crystal & case & functional & remark & isotropic hyperfine coupling constant a$_{iso}$ for ¹¹⁵In [MHz] & b(¹¹⁵In) (A∥ = a + 2b) [MHz] \\
\hline
cubic In$_2$O$_3$ & H$_{i}$-C$_{O}$, charge 0, spin 1/2, about C1 symmetry, nucleus: In with 5 O at 2.15 to 2.26 Å, 1 C at 2.16 Å and 1 H at 2.41 Å, 2.16 Å from the atom with the most spin & r²SCAN on HSE06 geometries & this charge is never the stable one; the isotropic part lacks core polarization & -91.7 & 12.2 \\